B incorporated on the Si sublattice in O5SiZn2 (Imm2) (substituted fraction x = 1/4) was studied in DFT-PBEsol (remark: doubtful), where its net spin moment of the cell equals 0.022 μB and its largest spin moment on one atom equals 0.155 μB.
Within DFT-PBEsol, Ir incorporated on the Pt sublattice (4-fold site) in CuGe4Pt3Y2 (C222) (substituted fraction x = 1/9) is found to have a substitution energy of 0.62 eV.
Within DFT-PBEsol, the (110) surface of Pt3Cu2 (P4/m) (4.3 Å film) is found to have a density of states within about 0.2 eV of the Fermi level of 1.156 states/eV per atom.
the Ge4Ir (001) surface (Ccce) (d_slab = 5.7 Å) was studied in DFT-PBEsol, where its surface energy equals 1.12 J/m².
Within vdW-DF-cx, Ba2CoN2 (C2/m) is found to have a magnetic moment of 0.19 μB per atom.
Within optPBE-vdW, Ta incorporated on the Zr sublattice (14-fold site) in Pt5Zr3 (P4/mmm) (substituted fraction x = 1/12) (remark: doubtful: it includes the strain energy of another functional's geometry) is found to have a substitution energy of 1.12 eV.
KNaAsH (P3m1) was studied in mTASK, where its calculated band gap equals 3.61 eV.
Within DFT (r2SCAN), a neutral I-on-Cl antisite defect in Cl4Cs2I2Pd (I4/mmm) (calculated in a cell of 36 atoms) is found to have a mean outward shift of the defect site's first shell of neighbours of 0.105 Å and a largest shift of a host atom of 0.164 Å.
Within DFT (r2SCAN), Bi incorporated on the Ir sublattice in Ir2RhTe6 (C2/m) (substituted fraction x = 1/12) is found to have a density of states within about 0.4 eV of the Fermi level of 0.318 states/eV per atom.
La2Lu3O9Y (P3m1) was studied in rev-vdW-DF2 (remark: doubtful: it includes the strain energy of another functional's geometry), where its formation energy equals -3.66 eV per atom.
Within DFT-PBEsol, the Ba3Ge2In2 (100) surface (Immm) (d_slab = 4.5 Å) (remark: doubtful) is found to have a density of states within about 0.2 eV of the Fermi level of 0.949 states/eV per atom.
Within DFT-PBEsol, Zn substituting for Nb in CrB-type NbB (Cmcm) (1 in 14) is found to have a density of states within about 0.4 eV of the Fermi level of 0.275 states/eV per atom.
Within PET-OMAD-S (machine-learned potential), Bi incorporated on the Sn sublattice (next to 2 Ag, 6 Cu and 4 Ni) in AgCu4Ni4Sn3 (Cm) (substituted fraction x = 1/9) is found to have a substitution energy of 1.06 eV.
Pb incorporated on the Pt sublattice (site 2 of 3) in Al3NiPt (P3m1) (substituted fraction x = 1/12) was studied in DFT (r2SCAN), where its lattice constant a equals 4.139 Å, its lattice constant c equals 15.22 Å, its mean distance from the doped site to its 11 nearest neighbours equals 2.877 Å and its change in volume per atom equals 1.761 %.
Cs incorporated on the Rb sublattice in CoH6KRb2 (Fm-3m) (substituted fraction x = 1/8) was studied in DFT-PBEsol, where its substitution energy equals 0.05 eV.
The (110) surface of MgY2Ag (P4/mmm) (10.4 Å film) was studied in PET-OMat-S (machine-learned potential), where its surface energy equals 0.87 J/m².
A neutral Sn vacancy in HgSnSe (Cmme) (24-atom cell, from the pure elements) was studied in DFT (LDA), where its formation energy equals 1.18 eV.
Within hybrid DFT (HSE06), Cd incorporated on the Cu sublattice in Co2CuMnN (P2/m) (substituted fraction x = 1/6) is found to have a substitution energy of 0.32 eV.
InMg2SnSr (I4mm) was studied in BEEF-vdW (remark: doubtful: it includes the strain energy of another functional's geometry), where its formation energy equals -0.35 eV per atom.
Y incorporated on the Ru sublattice in B2Ru (Pmmn) (substituted fraction x = 1/8) was studied in DFT-PBEsol, where its substitution energy equals 3.10 eV.
The (110) surface of CrMn2Ni (Fm-3m) (6.0 Å film) was studied in DFT-PBEsol (remark: doubtful), where its surface energy equals 2.41 J/m².
Mg2CoSn (P63/mmc) was studied in SevenNet-0 (machine-learned potential), where its bulk modulus equals 90 GPa.
TiNi6Ga (P4/mmm) was studied in hybrid DFT (HSE06), where its calculated band gap equals 0.00 eV.
CdCu2GeSSe3 (Cm) was studied in PET-OMat-S (machine-learned potential), where its bulk modulus equals 59 GPa.